Calculated properties

Within LDA on r²SCAN+rVV10 geometries, a polar o-phase (Pca21) HfO2 (101) film with 8 layers of metal ions and vacuum on both sides (polarization along c, 2 OH⁻ adsorbed on the positive surface and 2 H⁺ on the negative surface per 36 Å² cell) (remark: not checked against measurements; includes the effect of the field from its faces' net charge; the bare film is only metastable) is found to have an energy change from the bare film (per pair of charges put on the faces, taking up H2O, negative if favorable) of -2.583 eV.

a polar o-phase (Pca21) ZrO2 (011) film with 8 layers of metal ions and vacuum on both sides (polar axis along c, 1 HCl adsorbed on each surface per 38 Å² cell) was studied in r²SCAN on r²SCAN+rVV10 geometries (remark: not checked against measurements; includes the effect of the field from its faces' net charge; the bare film is only metastable; it may have no barrier to the lower form; only metastable), where its energy change from the bare film (per HCl taken up, negative if favorable) equals -2.253 eV.